Computed values

Calculations on RbFe(SO4)2 in No. 147 with HSE06 yield a calculated band gap Eg of 3.73 eV.
With r2SCAN, we obtain for Ag4Zn8Ge in No. 25 a spectral width of the hyperbolic regime of 0.00 eV and an average interband ε₂ between 800 and 2500 nm of 49.
Calculations on Ru2Rh4Pd in No. 166 with r2SCAN yield an average Bader volume of Ru of 13.3 Å3, an average Bader volume of Rh of 13.9 Å3 and an average Bader volume of Pd of 14.4 Å3.
Calculations on Na3Sc2TiTe6 in C2/m with r²SCAN+rVV10 yield a volume per atom of 27.9 A^3/atom.
Calculations on Eu2AlTiO6 in No. 14 with r2SCAN yield a net magnetic moment μ of 1.30 μB per atom.
Calculations on Ag5Au6Zn in No. 12 with r2SCAN yield an absorptive part of the interband relative permittivity at 0.5 eV of 54, an absorptive part of the interband relative permittivity at 0.75 eV of 16, an absorptive part of the interband relative permittivity at 1 eV of 7.1, an absorptive part of the interband relative permittivity at 1.25 eV of 4.0, an absorptive part of the interband relative permittivity at 1.5 eV of 2.5 and an absorptive part of the interband relative permittivity at 2 eV of 1.4.
With r²SCAN+rVV10 shifted to the HSE06 gap, we obtain for Cs3NaIn2Br6 in C2/m a refractive index at 589 nm approximately along c* of 1.92, a n (E ∥ b, λ = 589 nm) of 1.93 and a refractive index at 589 nm in a direction 3° from the a axis of 1.94.
With r²SCAN+rVV10, we obtain for C6H6ClN in No. 14 a C 2p electron count per atom (filled states) of 2.9, a centroid of the occupied C 2p PDOS (E_VBM = 0) of -4.56 eV, a H 1s electron count per atom (filled states) of 0.7, a centroid of the occupied H 1s PDOS (E_VBM = 0) of -5.54 eV, a N 2p electron count per atom (filled states) of 3.6 and a centroid of the occupied N 2p PDOS (E_VBM = 0) of -2.94 eV.
With r²SCAN+U, we obtain for Na6VF8 in No. 225 an average Bader volume of Na of 8.0 Å3, an average Bader volume of V of 10.1 Å3 and an average Bader volume of F of 16.6 Å3.
Calculations on Ca2ScMoO6 in No. 12 with HSE06 yield a maximum absolute site-projected moment within Mo spheres of 0.50 μ_B.
With r2SCAN, we obtain for Pt2Cu2Zn7 in Imm2 a plasma frequency of 6.05 eV, an rms band velocity at the Fermi level of 8.66 ×10⁵ m/s, a figure of merit ρ0λ of 12.1 ×10⁻¹⁶ Ω m², a minimum plasma energy ħω_p of 5.18 eV, a Drude plasma energy (maximum over directions) of 7.03 eV and a ρλ product along the best axis of 9.25 ×10⁻¹⁶ Ω m².
With r2SCAN, we obtain for Sr2AuZn3Sn4 in No. 115 an E_form of -0.43 eV atom⁻¹.
Calculations on recoil-free γ-ray resonance absorption by ruthenium-99 in YRu3Si2 in No. 191 with r2SCAN yield a Ru Mössbauer isomer shift with respect to ruthenium metal of -0.24 mm/s, a Ru Mössbauer quadrupole coupling constant e²qQ of 0.25 mm/s, an EFG tensor eigenvalue Vzz for Ru of 3.18 ×10²¹ V/m² and a (Vxx − Vyy)/Vzz at the Ru site of 0.38.
Calculations on C12H10Cl2HgN2 in No. 2 with r²SCAN+rVV10 yield a me* (4° from [011]) of 1.1 m_0, a me* (4° from a*) of 2.8 m_0 and a me* (8° from [01−1]) of 33 m_0.
Calculations on ScIr5P in No. 123 with r2SCAN yield an unscreened Drude plasma energy of 5.04 eV, a lowest of the three principal unscreened plasma energies of 4.68 eV, a solar energy absorption of an opaque layer of 39 %, a VLT (10 nm film) of 21 %, a spectral width of the hyperbolic regime of 0.00 eV and an average interband ε₂ between 800 and 2500 nm of 45.
Calculations on LiNbIrIn in No. 216 with r2SCAN yield a rate of change of the band gap with pressure of 0.0 meV/GPa, a calculated band gap volume deformation potential of -0.01 eV, a calculated V(∂Eg^dir/∂V) of -0.93 eV and a B of 167 GPa.